{"formula": "orthorhombic CuF₂", "sg": "#36", "lab value": "CuF2 (P21/c): density 4.85 g/cm³", "xc": "HSE06+D3", "theoretical least direct gap [eV]": 4.93, "density [g/cm³]": 4.57, "energy above competing phases [meV/atom]": 88}
{"formula": "PdSb2(PO4)2(P2O7)2", "sg": "R-3", "xc": "r²SCAN+rVV10", "volume [Å³ per atom]": 13}